With DFT-r2SCAN, we obtain for orthorhombic Ca₅In₂P₆ [Pbam, #55] a rms displacement along one axis at 298 K (Ca) of 0.099 Å, a rms displacement along one axis at 298 K (In) of 0.093 Å and a rms displacement along one axis at 298 K (P) of 0.092 Å.
Calculations on conduction-band electrons in tetragonal LaCuOS [P4/nmm, #129] with r2SCAN+SOC yield a highest power factor over relaxation time (300 K) of 5.4 ×10¹⁰ W/(m K² s), a highest power factor over relaxation time (600 K) of 12 ×10¹⁰ W/(m K² s) and a highest power factor over relaxation time (900 K) of 20 ×10¹⁰ W/(m K² s).